Task: estimate the r²SCAN shifted to the HSE06 gap+SOC result for LiAuS (space group Fddd).
Answer: refractive index at 589 nm (along a) 2.85, refractive index at 589 nm (along b) 2.87 and refractive index at 589 nm (along c) 2.73

Q: What does r²SCAN+rVV10 give for Ca4AsBr5 (space group C2/m)?
A: The shear modulus is 15.6 GPa, the Young's modulus is 38.8 GPa, the Poisson ratio is 0.25, the density is 3.45 g/cm³, the hydrostatic bulk modulus is 24.7 GPa and the universal anisotropy index is 1.0.

Q: What does r²SCAN+rVV10 give for SbSe (space group P-3m1)?
A: The plasma frequency is 0.48 eV, the rms Fermi velocity is 2.82 ×10⁵ m/s, the resistivity times mean free path is 685 ×10⁻¹⁶ Ω m², the lowest plasma frequency is 0.37 eV, the highest plasma frequency is 0.53 eV and the resistivity times mean free path along best axis is 594 ×10⁻¹⁶ Ω m².

Q: What does r²SCAN+U+rVV10 give for V(OH)Cl (space group R3m)?
A: The mean Bader basin volume (V) is 10.8 Å³, the mean Bader basin volume (O) is 15.1 Å³, the mean Bader basin volume (H) is 2.3 Å³ and the mean Bader basin volume (Cl) is 24.0 Å³.

Task: estimate the r2SCAN result for NbPdZn (space group Cmcm).
Answer: permittivity at 633 nm (ε1) -14 and permittivity at 633 nm (ε2) 21

Task: estimate the r2SCAN result for Ba7H12I2 (space group P-6).
Answer: electron mass (in the ab plane) 2.4 m_e and electron mass (along c) 0.78 m_e

Q: What does r2SCAN give for YTi2Pd9 (space group P4/mmm)?
A: The colour CIELAB (L*) is 82, the colour CIELAB (a*) is 4, the colour CIELAB (b*) is 5 and the colour CIELAB (C*) is 6.

Task: estimate the r2SCAN result for YbNi4Tl (space group F-43m).
Answer: interband ε2 (3 eV) 10 and interband ε2 (5 eV) 6.3

Task: estimate the r²SCAN+rVV10 result for K2LiSrBr5 (space group Cmc2_1).
Answer: nearest neighbours (Li–Br) 2.43 Å, nearest neighbours (Sr–Br) 2.97 Å and nearest neighbours (K–Br) 3.24 Å

Task: estimate the r2SCAN result for Ac2AgIrO8 (space group P-1).
Answer: nearest neighbours (Ir–O) 1.85 Å, nearest neighbours (Ag–O) 2.00 Å and nearest neighbours (Ac–O) 2.50 Å

Q: What does r2SCAN give for CaIrZnGa (space group Amm2)?
A: The width of hyperbolic range is 0.00 eV and the mean interband ε2 from 800 to 2500 nm is 40.

Task: estimate the r2SCAN result for PbPu(HF2)2F4 (space group C2/m).
Answer: volume 14.4 Å³ per atom